| Crystal | Space group | System | Functional | Remark | Result |
|---|---|---|---|---|---|
| intermetallic TaNb₃Al₁₂ | P2/m | neutral Al vacancy (VAl) (site 2 of 6), 32-atom host supercell | DFT (r2SCAN) | - | N(E) within ~0.4 eV of E_F 0.349 states/eV per atom |
| palladium telluride Pd₃Te₂ | Cmcm | (1 1 0) surface plane, thickness t = 11.1 Å | DFT (r2SCAN) | - | ⟨d_NN⟩ 2.634 Å; vertical distance between the film's topmost and bottommost nuclei 9.855 Å; min. internuclear distance 2.555 Å |
| magnesium manganese copper sulfide MgMnCu₂S₄ | I4̄2m | (1 0 0) surface plane, thickness t = 8.0 Å | hybrid DFT (HSE06) | - | magnetization M 0.4 μB/atom |
| barium palladium telluride BaPdTe | I4₁md | - | PET-OMat-S (machine-learned potential) | - | polycrystalline shear modulus in the Voigt-Reuss-Hill approximation 19.96 GPa; modulus of elasticity (Hill average) 53.03 GPa; stiffness matrix element C11 76.36 GPa; stiffness matrix element C12 30.09 GPa; stiffness matrix element C13 40.02 GPa; stiffness matrix element C33 96.97 GPa |
| intermetallic PdPt₅Sn₈ | P2/m | - | DFT-PBEsol | - | atomic volume 21 Å^3/atom |
| HfZr₂TiMo₂O₁₂ | P1 | - | hybrid DFT (HSE06) | - | largest local magnetic moment (spin contribution) 1.699 Bohr magnetons |
| cadmium zinc oxide CdZnO₂ | Cmmm | Cd-site Al (AlCd), 1-in-8 replacement | vdW-DF-C09 | doubtful: it includes the strain energy of another functional's geometry | ΔE_sub -4.1 eV |
| Ge2SSe | Pmn21 | - | r2SCAN+rVV10 | - | formation energy per atom -0.3 eV per atom |
| intermetallic Ti₃Co₂Al₃ (101̄0) surface | P6̄2m | thickness t = 5.8 Å | DFT-PBEsol | - | surface energy per unit area 2.5 J/m2 |
| barium palladium arsenide Ba₂Pd₃As₃ | Immm | Ba-site Ca (CaBa) (next to 8 As and 6 Pd), 1-in-8 replacement | PET-MAD-S 1.6 (machine-learned potential) | - | ΔE_sub 0.3 eV |
| magnesium scandium sulfide MgScS₂ | R3̄m | (101̄0) surface plane, thickness t = 10.4 Å | r2SCAN+D3(BJ)-ATM | - | surface energy per unit area 1.2 J/m2 |
| BiAlB₂O₆ | C2 | Al-site Zn (ZnAl), 1-in-4 replacement | WC | - | calculated widest gap in the density of states around E_F 3.969 eV; calculated energy gap between occupied and unoccupied states 0.000 eV |